First-principles data

When RhZn13 in C2/m is calculated with r2SCAN, the real part of the dielectric function at 633 nm is -5.3 and the dielectric loss factor ε″ at 633 nm wavelength is 39. We ran r2SCAN on Al5Fe in Pmma and found that its real part of the dielectric function at 633 nm is 7.4 and its dielectric loss factor ε″ at 633 nm wavelength is 40.